According to r2SCAN+rVV10//rev-vdW-DF2, OOH on Me-amd-precovered Ru(0001) (3.1 Me-amd/nm²) (1.59 nm² cell, Me-amd: N,N'-dimethylacetamidinate) (remark: the same calculation in rev-vdW-DF2 missed its lab check on clean surfaces; an adsorbed state may be short-lived; a bond is so stretched that an adsorbate may be little more than its pieces; includes a transfer of charge that depends on the cell, and is probably overstated; the clean surface was searched harder than the layer; the clean surface's cell may differ in width) has a ΔΔE_ads vs. clean surface (positive = weaker binding) of 0.19 eV.